DFT results

GaAs, O-vacancy pair (O_As–Va_Ga), charge -1, spin 1/2, about Cs symmetry, nucleus: As with 4 Ga at 2.45 to 2.50 Å, 4.17 Å from the atom with the most spin, mean of 2 alike by DD-PBE0 on HSE06 geometries (remark: the isotropic part lacks core polarization) => isotropic ⁷⁵As hyperfine coupling a 15.1 MHz, axial ⁷⁵As hyperfine coupling b (A∥ = a + 2b) 15.3 MHz